Computed values

rhombohedral Ag₇Ba₃Pd₂ [R3̄m]
functional: r2SCAN
⟨V_Bader⟩(Ba): 26.5 Å³
⟨V_Bader⟩(Pd): 20.9 Å³
⟨V_Bader⟩(Ag): 22.7 Å³

tetragonal Ag₂CuIn [I4̄m2]
functional: r2SCAN
⟨V_Bader⟩(Ag): 17.8 Å³
⟨V_Bader⟩(Cu): 14.2 Å³
⟨V_Bader⟩(In): 17.8 Å³

Mg3ZnGa12 [P4/mmm]
functional: r2SCAN
⟨V_Bader⟩(Mg): 6.3 Å³
⟨V_Bader⟩(Zn): 15.3 Å³
⟨V_Bader⟩(Ga): 20.6 Å³

triclinic Bi₂Cl₇K [P1̄]
functional: r2SCAN+rVV10
⟨V_Bader⟩(K): 22.1 Å³
⟨V_Bader⟩(Bi): 20.5 Å³
⟨V_Bader⟩(Cl): 31.3 Å³

rhombohedral TaZn₈Zr₃ [R3m]
functional: r2SCAN
⟨V_Bader⟩(Zr): 16.2 Å³
⟨V_Bader⟩(Ta): 19.7 Å³
⟨V_Bader⟩(Zn): 15.5 Å³

K2SeS2O6 [P21/c]
functional: r2SCAN
⟨V_Bader⟩(K): 20.2 Å³
⟨V_Bader⟩(Se): 34.3 Å³
⟨V_Bader⟩(S): 5.9 Å³
⟨V_Bader⟩(O): 18.2 Å³

monoclinic manganese(II) phosphate [P2₁/c]
functional: r2SCAN+U
⟨V_Bader⟩(Mn): 10.9 Å³
⟨V_Bader⟩(P): 2.8 Å³
⟨V_Bader⟩(O): 14.9 Å³

tetragonal Hf₅MnSn₂ [I4/mcm]
functional: r2SCAN
⟨V_Bader⟩(Hf): 17.6 Å³
⟨V_Bader⟩(Mn): 19.9 Å³
⟨V_Bader⟩(Sn): 29.7 Å³

CrCo3Ni4 [I4/mmm]
functional: r2SCAN
⟨V_Bader⟩(Cr): 9.6 Å³
⟨V_Bader⟩(Co): 10.7 Å³
⟨V_Bader⟩(Ni): 11.2 Å³

tetragonal GeHfTi [I4/mmm]
functional: r2SCAN
⟨V_Bader⟩(Hf): 16.3 Å³
⟨V_Bader⟩(Ti): 12.8 Å³
⟨V_Bader⟩(Ge): 24.1 Å³

Au4Sn5Bi [Immm]
functional: r2SCAN
⟨V_Bader⟩(Au): 26.6 Å³
⟨V_Bader⟩(Sn): 24.2 Å³
⟨V_Bader⟩(Bi): 33.5 Å³

Zr3V2Ga6 [Pmmn]
functional: r2SCAN
⟨V_Bader⟩(Zr): 15.5 Å³
⟨V_Bader⟩(V): 13.0 Å³
⟨V_Bader⟩(Ga): 19.3 Å³

orthorhombic Pt₄Sc₃Si₄ [Immm]
functional: r2SCAN
⟨V_Bader⟩(Sc): 10.7 Å³
⟨V_Bader⟩(Pt): 22.1 Å³
⟨V_Bader⟩(Si): 14.3 Å³

tetragonal Au₈Ir [I4/mmm]
functional: r2SCAN
⟨V_Bader⟩(Ir): 17.1 Å³
⟨V_Bader⟩(Au): 17.1 Å³

orthorhombic K₂S₃Zr [Cmcm]
functional: r2SCAN+rVV10
⟨V_Bader⟩(K): 22.6 Å³
⟨V_Bader⟩(Zr): 13.8 Å³
⟨V_Bader⟩(S): 37.1 Å³

K2Ca2NpO6 [C2/m]
functional: r2SCAN+U
⟨V_Bader⟩(K): 20.2 Å³
⟨V_Bader⟩(Ca): 12.1 Å³
⟨V_Bader⟩(Np): 14.3 Å³
⟨V_Bader⟩(O): 17.3 Å³